Calculated properties

At the PW91 level, the V_{Si} (q = 0) defect (site 4 of 5) in GeSi5N8 [Pm, No. 6] (supercell size: 28 atoms) shows a total magnetization of the cell of 3.944 Bohr magnetons and a largest local magnetic moment (spin contribution) of 0.835 Bohr magnetons. At the PBE level, the Co_{Ru} defect (next to 4 Al and 4 Ti) in Al2Ru2TaTi [Pmm2, No. 25] (with 25% cobalt) shows a DOS near EF (about ±0.4 eV) of 0.587 states/eV per atom.